First-principles data

1. Cs3Bi3Te2SSe3 (Cm, no. 8): DFT-r2SCAN lattice parameter a 7.646 Å, b 13.29 Å, unit-cell edge length c 8.928 Å, theoretical density 5.932 g/cm3, mean NN distance 3.083 Å, β (conventional cell) 107.0 deg
2. RbO4Cl (I-42m, no. 121): DFT-r2SCAN theoretical density 2.668 g/cm3, mean NN distance 1.694 Å, lattice parameter a 5.633 Å, unit-cell edge length c 7.253 Å, ⟨d⟩ from the Rb site to its 8 NNs 2.977 Å; vs measured: RbO4Cl (Pnma): density = 3.04 g/cm³ (298 K)
3. ordered ZrS0.5SeTe0.5 (Cm, no. 8), uniaxially strained by -0.5% along [010]: rVV10 minimum optical phonon frequency ω_min at the Γ point (imaginary modes negative) 60.70 cm^-1
4. ordered Mg0.25Hg0.75S0.5Se0.5 (R3m, no. 160): DFT-r2SCAN V/N 26.9 Å^3/atom
5. Br3F (Cmc21): SevenNet-0+D3(BJ) (machine-learned potential) (remark: without LO-TO splitting) highest-frequency Γ mode without LO–TO splitting 509 cm^-1
6. Li2BaTiO4 (I-42m, no. 121), uniaxially strained by +0.75% along [001]: DFT-r2SCAN calculated E_g (direct) 5.226 eV
7. ordered NaAlS0.5Se1.5 (C2, no. 5): TASK hole conductivity effective mass (directional harmonic mean) 1.538 m0
8. Cu7Ge (Fm-3m, no. 225), under +2.25% shear between [110] and [001]: optB88-vdW DOS within ~0.2 eV of E_F 0.268 states/eV per atom, strain energy 1.377 meV per atom, tangential stress 1.611 GPa